According to r2SCAN, the 119Sn Mössbauer spectrum of SnZn2Rh4V (space group P4/mmm) has an isomer shift against CaSnO3 or SnO2 (Sn) of 1.27 mm/s, a quadrupole splitting (Sn) of 0.00 mm/s, a field gradient Vzz (Sn) of -0.029 ×10²¹ V/m² and a field gradient's asymmetry (Sn) of 0.00.
At the r2SCAN+rVV10 level, the 119Sn Mössbauer spectrum of CBTSe (BaCu2SnSe4) (space group Ama2) shows an isomer shift against CaSnO3 or SnO2 (Sn) of 1.80 mm/s, a quadrupole splitting (Sn) of 0.32 mm/s, a field gradient Vzz (Sn) of -3.77 ×10²¹ V/m² and a field gradient's asymmetry (Sn) of 0.43.
At the r2SCAN level, the 119Sn Mössbauer spectrum of Sn2Rh4YCa (space group P-6m2) shows an isomer shift against CaSnO3 or SnO2 (Sn) of 1.62 mm/s, a quadrupole splitting (Sn) of -1.35 mm/s, a field gradient Vzz (Sn) of 16.3 ×10²¹ V/m² and a field gradient's asymmetry (Sn) of 0.00.
According to r2SCAN, the 119Sn Mössbauer spectrum of SnNi6La12 (space group Im-3) has an isomer shift against CaSnO3 or SnO2 (Sn) of 1.85 mm/s and a quadrupole splitting (Sn) of 0.00 mm/s.
At the r2SCAN level, the 119Sn Mössbauer spectrum of SnAlZn2Sr (space group I4mm) shows an isomer shift against CaSnO3 or SnO2 (Sn) of 1.84 mm/s, a quadrupole splitting (Sn) of 0.05 mm/s, a field gradient Vzz (Sn) of -0.54 ×10²¹ V/m² and a field gradient's asymmetry (Sn) of 0.00.
According to r2SCAN, the 119Sn Mössbauer spectrum of SnPtMg3 (space group C2/m) has an isomer shift against CaSnO3 or SnO2 (Sn) of 2.11 mm/s, a quadrupole splitting (Sn) of 0.57 mm/s, a field gradient Vzz (Sn) of -6.12 ×10²¹ V/m² and a field gradient's asymmetry (Sn) of 0.90.
According to r2SCAN, the 119Sn Mössbauer spectrum of SnZnK2F6 (space group R-3) has an isomer shift against CaSnO3 or SnO2 (Sn) of 4.47 mm/s, a quadrupole splitting (Sn) of -0.19 mm/s, a field gradient Vzz (Sn) of 2.25 ×10²¹ V/m² and a field gradient's asymmetry (Sn) of 0.00.
At the r2SCAN+rVV10 level, the 119Sn Mössbauer spectrum of CaMnSnBr6 (space group P-31c) shows an isomer shift against CaSnO3 or SnO2 (Sn) of 4.23 mm/s, a quadrupole splitting (Sn) of -0.02 mm/s, a field gradient Vzz (Sn) of 0.23 ×10²¹ V/m² and a field gradient's asymmetry (Sn) of 0.00.
According to r2SCAN, the 119Sn Mössbauer spectrum of Sn6GaBa2 (space group Fm-3m) has an isomer shift against CaSnO3 or SnO2 (Sn) of 2.47 mm/s, a quadrupole splitting (Sn) of -0.27 mm/s, a field gradient Vzz (Sn) of 3.29 ×10²¹ V/m² and a field gradient's asymmetry (Sn) of 0.00.
According to r2SCAN, the 119Sn Mössbauer spectrum of SnRh2Y3 (space group P4/mmm) has an isomer shift against CaSnO3 or SnO2 (Sn) of 2.05 mm/s, a quadrupole splitting (Sn) of 1.43 mm/s, a field gradient Vzz (Sn) of -17.2 ×10²¹ V/m² and a field gradient's asymmetry (Sn) of 0.00.
At the r2SCAN level, the 119Sn Mössbauer spectrum of K2SnO3 (space group Pnma) shows an isomer shift against CaSnO3 or SnO2 (Sn) of 0.48 mm/s, a quadrupole splitting (Sn) of 0.70 mm/s, a field gradient Vzz (Sn) of -8.08 ×10²¹ V/m² and a field gradient's asymmetry (Sn) of 0.49.
According to r2SCAN, the 119Sn Mössbauer spectrum of tin (Sn) (space group I41/amd) has an isomer shift against CaSnO3 or SnO2 (Sn) of 2.66 mm/s, a quadrupole splitting (Sn) of -0.86 mm/s, a field gradient Vzz (Sn) of 10.4 ×10²¹ V/m² and a field gradient's asymmetry (Sn) of 0.10.
According to r2SCAN, the 119Sn Mössbauer spectrum of SnGaPt2Ca (space group P4/nmm) has an isomer shift against CaSnO3 or SnO2 (Sn) of 1.63 mm/s, a quadrupole splitting (Sn) of 0.54 mm/s, a field gradient Vzz (Sn) of -6.52 ×10²¹ V/m² and a field gradient's asymmetry (Sn) of 0.00.
At the r2SCAN level, the 119Sn Mössbauer spectrum of ZrCuSn (space group P63/mmc) shows an isomer shift against CaSnO3 or SnO2 (Sn) of 1.55 mm/s, a quadrupole splitting (Sn) of -0.70 mm/s, a field gradient Vzz (Sn) of 8.41 ×10²¹ V/m² and a field gradient's asymmetry (Sn) of 0.00.
According to r2SCAN+rVV10, the 119Sn Mössbauer spectrum of In2SnSb3 (space group Cc) has an isomer shift against CaSnO3 or SnO2 (Sn) of 2.55 mm/s, a quadrupole splitting (Sn) of 0.26 mm/s, a field gradient Vzz (Sn) of -2.76 ×10²¹ V/m² and a field gradient's asymmetry (Sn) of 0.94.
According to r2SCAN, the 119Sn Mössbauer spectrum of Cr2SnGeO8 (space group C2/m) has an isomer shift against CaSnO3 or SnO2 (Sn) of 0.10 mm/s, a quadrupole splitting (Sn) of -0.64 mm/s, a field gradient Vzz (Sn) of 6.88 ×10²¹ V/m² and a field gradient's asymmetry (Sn) of 0.91.
According to r2SCAN+rVV10, the 119Sn Mössbauer spectrum of C8H24FeN2Se10Sn4 (space group I-4) has an isomer shift against CaSnO3 or SnO2 (Sn) of 1.62 mm/s, a quadrupole splitting (Sn) of 0.59 mm/s, a field gradient Vzz (Sn) of -6.96 ×10²¹ V/m² and a field gradient's asymmetry (Sn) of 0.29.
According to r2SCAN, the 119Sn Mössbauer spectrum of Au3SnSb2 (space group I4/mmm) has an isomer shift against CaSnO3 or SnO2 (Sn) of 2.59 mm/s, a quadrupole splitting (Sn) of -0.80 mm/s, a field gradient Vzz (Sn) of 9.68 ×10²¹ V/m² and a field gradient's asymmetry (Sn) of 0.00.
At the r2SCAN level, the 119Sn Mössbauer spectrum of SnInPt2Ba (space group P21/m) shows an isomer shift against CaSnO3 or SnO2 (Sn) of 1.76 mm/s, a quadrupole splitting (Sn) of -0.51 mm/s, a field gradient Vzz (Sn) of 5.59 ×10²¹ V/m² and a field gradient's asymmetry (Sn) of 0.82.
According to r2SCAN, the 119Sn Mössbauer spectrum of SnPd9Ta2 (space group P4/mmm) has an isomer shift against CaSnO3 or SnO2 (Sn) of 1.59 mm/s, a quadrupole splitting (Sn) of 0.25 mm/s, a field gradient Vzz (Sn) of -3.01 ×10²¹ V/m² and a field gradient's asymmetry (Sn) of 0.00.
At the r2SCAN level, the 119Sn Mössbauer spectrum of SnAlGa2 (space group R-3m) shows an isomer shift against CaSnO3 or SnO2 (Sn) of 2.42 mm/s, a quadrupole splitting (Sn) of 0.64 mm/s, a field gradient Vzz (Sn) of -7.72 ×10²¹ V/m² and a field gradient's asymmetry (Sn) of 0.00.
According to r2SCAN+rVV10, the 119Sn Mössbauer spectrum of SnBa2SbTe5 (space group Cmc21) has an isomer shift against CaSnO3 or SnO2 (Sn) of 2.56 mm/s, a quadrupole splitting (Sn) of 0.63 mm/s, a field gradient Vzz (Sn) of -6.75 ×10²¹ V/m² and a field gradient's asymmetry (Sn) of 0.88.
At the r2SCAN level, the 119Sn Mössbauer spectrum of Ba3SnTa2O9 (space group P-3m1) shows an isomer shift against CaSnO3 or SnO2 (Sn) of 4.29 mm/s, a quadrupole splitting (Sn) of 0.24 mm/s, a field gradient Vzz (Sn) of -2.87 ×10²¹ V/m² and a field gradient's asymmetry (Sn) of 0.00.
According to r2SCAN, the 119Sn Mössbauer spectrum of SnTh3C (space group Cmcm) has an isomer shift against CaSnO3 or SnO2 (Sn) of 1.87 mm/s, a quadrupole splitting (Sn) of 0.53 mm/s, a field gradient Vzz (Sn) of -6.29 ×10²¹ V/m² and a field gradient's asymmetry (Sn) of 0.24.